DFT-LDA run on ScAgZn4 [P63mc] finished: density of states within about 0.4 eV of the Fermi level = 0.525 states/eV per atom
TASK run on pentaniobium trisilicide [I4/mcm], Au_{Nb} (11-fold site), dopant: Au, 10% finished: density of states within about 0.4 eV of the Fermi level = 0.390 states/eV per atom